Calculated properties

| crystal | system | method | remark | result |
|---|---|---|---|---|
| Sn3 cluster on defective freestanding 1L-MoS2, with 1 of every 16 top-face S atoms missing | lowest flat-lying form | r²SCAN+rVV10 | the flat form isn't level | shortest Sn-Sn distance within the cluster 2.94 Å; shortest distance to a surface S atom 2.60 Å; net Bader charge on the cluster 0.86 e; net Hirshfeld spin moment on the cluster 0.0 μB; adhesion energy against the free cluster frozen in this shape (positive if bound) 3.30 eV |
| tin cluster of 3 atoms on Ru(0001) precovered with a complete H layer in fcc threefold hollows | lowest heaped or upright form | r²SCAN+rVV10 | - | shortest Sn-Sn distance within the cluster 2.87 Å; shortest distance to a surface H atom 2.21 Å; net Bader charge on the cluster 0.96 e; net Hirshfeld spin moment on the cluster 0.8 μB; adhesion energy against the free cluster frozen in this shape (positive if bound) 3.80 eV |
| Sn_4 on β-Si3N4(10-10) (4.5 NH2 nm⁻² and 4.5 NH nm⁻²) | lowest flat-lying form | r²SCAN+rVV10 | the flat form isn't level | shortest Sn-Sn distance within the cluster 2.76 Å; shortest distance to a surface N atom 2.36 Å; net Bader charge on the cluster -0.01 e; net Hirshfeld spin moment on the cluster 0.0 μB; adhesion energy against the free cluster frozen in this shape (positive if bound) 1.44 eV |
| 6-atom Sn nanocluster on a single-layer 1T-PtSe2 nanosheet | lowest flat-lying form | r²SCAN+rVV10 | - | shortest Sn-Sn distance within the cluster 2.81 Å; shortest distance to a surface Se atom 2.74 Å; net Bader charge on the cluster 1.21 e; net Hirshfeld spin moment on the cluster 0.2 μB; adhesion energy against the free cluster frozen in this shape (positive if bound) 2.26 eV |
| adsorbed Sn3 cluster on fully H-capped 4H-SiC(0001) (one Si–H bond per top-layer Si) | lowest flat-lying form | r²SCAN+rVV10 | - | shortest Sn-Sn distance within the cluster 2.83 Å; shortest distance to a surface H atom 3.37 Å; net Bader charge on the cluster 0.06 e; net Hirshfeld spin moment on the cluster 2.0 μB; adhesion energy against the free cluster frozen in this shape (positive if bound) 0.32 eV |
| supported Sn_2 cluster on a single layer of WS2 | lowest flat-lying form | r²SCAN+rVV10 | - | shortest Sn-Sn distance within the cluster 2.81 Å; shortest distance to a surface S atom 2.60 Å; net Bader charge on the cluster 0.39 e; net Hirshfeld spin moment on the cluster 0.0 μB; adhesion energy against the free cluster frozen in this shape (positive if bound) 1.11 eV |
| Sn_4 supported on non-terminated Ge(100) with a p(2×2) buckled-dimer structure | lowest heaped or upright form | r²SCAN+rVV10 | - | shortest Sn-Sn distance within the cluster 2.73 Å; shortest distance to a surface Ge atom 2.66 Å; net Bader charge on the cluster 0.47 e; net Hirshfeld spin moment on the cluster 0.0 μB; adhesion energy against the free cluster frozen in this shape (positive if bound) 5.15 eV |